wurtzite-type AlN with In substituting 8.33% of the cations in c-axis-oriented columns, Al44In4N48 periodic cell, no epitaxial constraint, relaxed lattice, free of domain walls by r2SCAN+rVV10 (remark: this method missed its lab check) → piezoelectric coefficient d33 5.0 pm/V, piezoelectric coefficient d31 -2.2 pm/V, piezoelectric coefficient d15 -3.0 pm/V, thin-film piezoelectric coefficient d33,f along c, substrate-clamped 3.82 pm/V
wurtzite GaN with Zn on 16.7% of the cation sites and Si on 16.7% of the cation sites, stress-free, one quasi-random Ga32Zn8Si8N48 cell, single domain by r2SCAN+rVV10 (remark: this method missed its lab check) → piezoelectric coefficient d33 2.6 pm/V, piezoelectric coefficient d31 -1.4 pm/V, piezoelectric coefficient d15 -3.1 pm/V, thin-film piezoelectric coefficient d33,f along c, substrate-clamped 1.88 pm/V